{"compound": "Ti substituting for W in free-standing monolayer 2H-WTe2", "method": "r²SCAN+rVV10", "remark": "such values missed their lab check", "transition level above valence band (+1/0) [eV]": -0.16, "transition level below conduction band (+1/0) [eV]": 1.34, "transition level relative to the vacuum level (+1/0) [eV]": -5.04, "transition level above valence band (0/-1) [eV]": 0.46, "transition level below conduction band (0/-1) [eV]": 0.71, "transition level relative to the vacuum level (0/-1) [eV]": -4.42}